Computed values

Sc2In2P3F3 [C2, no. 5]; mTASK; photon energy at which the absorption coefficient reaches 10 μm⁻¹ 2.523 eV; R at 589 nm 23.96 %; 589 nm refractive index 2.907; absorption index k at 589 nm 0.166; 193 nm refractive index 1.340; absorption index k at 193 nm 1.518
Cd2HgSe2Te [P3m1, no. 156]; r2SCAN; photon energy at which the absorption coefficient reaches 10 μm⁻¹ 1.968 eV; R at 589 nm 27.58 %; 589 nm refractive index 3.103; absorption index k at 589 nm 0.551; 193 nm refractive index 1.789; absorption index k at 193 nm 1.603
Sc3O4At [P4/mmm, no. 123]; HSE06; photon energy at which the absorption coefficient reaches 10 μm⁻¹ 3.661 eV; R at 589 nm 15.69 %; 589 nm refractive index 2.312; absorption index k at 589 nm 0.000; 193 nm refractive index 2.531; absorption index k at 193 nm 1.157
SiSSe [P21/c]; LC-ωPBE; photon energy at which the absorption coefficient reaches 10 μm⁻¹ 9.136 eV; R at 589 nm 9.202 %; 589 nm refractive index 1.871; absorption index k at 589 nm 0.000; 193 nm refractive index 2.071; absorption index k at 193 nm 0.000